DFT results

Within r²SCAN + SOC, AcLaO4 (Cm) is found to have a r2SCAN+SOC band gap of 3.82 eV.
Within r2SCAN meta-GGA, InPt2RhSn2Y3 (Amm2) is found to have a volume of 21.4 Å^3/atom.